AlGa2Sb3 [Pmm2, No. 25], Mg substituting for Ga (site 2 of 3), 25% Mg / DFT (r2SCAN) / lattice parameter a: 4.316 angstrom / lattice parameter b: 13.25 angstrom / length of lattice vector c: 6.255 angstrom / doped-site bond distance d_avg, averaged over the 4 nearest neighbours: 2.802 angstrom / volumetric strain based on volume per atom: 2.633 %
Cs2LaBiSe4 [P2/m], Zn substituting for Bi, 1 in 4 / DFT (r2SCAN) / net magnetic moment of the simulation cell (spin only): 0.997 μ_B / maximum spin magnetic moment on a single atom: 0.208 μ_B
IrMnSnTi [F-43m, No. 216], (110) surface plane, 4.4 Å film / DFT (LDA) (remark: doubtful) / maximum spin magnetic moment on a single atom: 3.151 μ_B
L12-ordered CoPt3, Cr substituting for Co, 1 in 8 / hybrid DFT (HSE06) / ΔE_sub: 0.25 eV
CN2Na2 [C2/m, No. 12], (010) surface plane, 4.9 Å film / DFT (LDA) (remark: doubtful: it includes the strain energy of another functional's geometry) / E_surf: 0.45 J m⁻²
PdSe2 [Pa-3], Zr substituting for Pd, 1 in 8 / TASK / electronic density of states near the Fermi level (within about 0.4 eV): 0.578 states/eV per atom
GeI6Mn2 [P-31m, No. 162] / hybrid DFT (HSE06) (remark: not the ground state) / maximum spin magnetic moment on a single atom: 4.538 μ_B
ordered InAs0.5Sb0.5 [P1, No. 1], Se substituting for Sb (site 1 of 2), 1 in 8 / DFT (LDA) (remark: doubtful: it includes the strain energy of another functional's geometry) / ΔE_sub: -0.40 eV
Sc2Te3 [P2_1/m, No. 11], (010) surface plane, 4.1 Å film / DFT-PBEsol / IP: 5.59 eV
Co4CuPt5 [P4/mmm, No. 123], (110) surface plane, 7.6 Å film / DFT-PBEsol / work function φ: 5.22 eV
MgY3Sc3Se8 [R-3m], neutral Sc-on-Se antisite (5-fold site), 30-atom cell, from the pure elements / BEEF-vdW (remark: doubtful: it includes the strain energy of another functional's geometry) / E_form: 3.66 eV
Ag2MgS4Si [Fmm2, No. 42] / hybrid DFT (HSE06) / length of lattice vector c: 11.64 angstrom / theoretical density: 3.776 g/cm³ / ⟨dNN⟩: 2.283 angstrom / average bond length from Mg to its 4 closest atoms: 2.481 angstrom
AgW7 [Cmmm, No. 65] / DFT (LDA) / calculated band-gap energy: 0.00 eV
PdZn5 [P-62m, No. 189], neutral vacant Zn site (next to 3 Pd and 9 Zn), 36-atom cell / r²SCAN+SOC / electronic density of states near the Fermi level (within about 0.4 eV): 0.268 states/eV per atom
AlCaGaZn2 [I-4m2, No. 119] / DFT-PBEsol (remark: without LO-TO splitting) / highest phonon wavenumber at q = 0 (without LO–TO splitting): 249 cm^-1
Br6K2V, thin film exposing the (111) face, about 12 Å thick (on the ordered crystal's own axes), with Rb for the outermost K / DFT (r2SCAN) / work function φ: 5.77 eV
EuRbS2 [R-3m, No. 166], P substituting for S, 1 in 14 / hybrid DFT (HSE06) (remark: doubtful: the run may have ended in a false, metastable or unconverged electronic or spin state) / electronic density of states near the Fermi level (within about 0.4 eV): 0.141 states/eV per atom / spin polarization P close to the Fermi level: 99.21 %
YRh2PdGa4 [R-3m], (11-20) surface, 10.5 Å film / hybrid DFT (HSE06) (remark: doubtful: it includes the strain energy of another functional's geometry) / E_surf: 1.37 J m⁻²
ClOPu [P4/nmm, No. 129], (100) surface plane, 5.9 Å film / DFT-PBEsol / E_surf: 0.83 J m⁻²
Ag5Cu2 [I4/mmm], (101) surface, 11.3 Å film / DFT-PBEsol / electronic density of states near the Fermi level (within about 0.2 eV): 0.288 states/eV per atom
Cs2Rb2HgBi2 [R-3m], (11-20) surface, 12.7 Å film / DFT (LDA) (remark: doubtful: it includes the strain energy of another functional's geometry) / E_surf: 0.22 J m⁻²
Li2H4O2BrI [Pmm2], neutral I-on-Br antisite, 40-atom cell, from the pure elements / hybrid DFT (HSE06) / E_form: 0.57 eV
AlAs2B [R3m, No. 160], (11-20) surface plane, 7.3 Å film / TASK / E_vac − E_CBM: 3.96 eV
AcLaTl2TeSe3 [Pm] / DFT (r2SCAN) (remark: doubtful) / conduction-band effective mass: 0.97 m₀